DFT results

We ran r2SCAN meta-GGA on VWHg [P4/nmm] and found that its formation enthalpy is 0.13 eV per atom.